Simulation summary

4H-SiC [P63mc], Be on C's site, 4H polytype, quasi-cubic (k) C site, charge +4, Be relaxed off the site, like an interstitial beside a vacancy, no free-carrier scattering, 1e20 defects/cm³, averaged over directions by HSE06 (partly with r2SCAN force constants) + T-matrix and Boltzmann transport (remark: the same calculation in r2SCAN missed its lab check on dopants that give free carriers; from a small supercell, whose images affect the defect strongly) => lattice thermal conductivity κ_L at room temperature in the mass-only approximation for defect scattering 469 W/m·K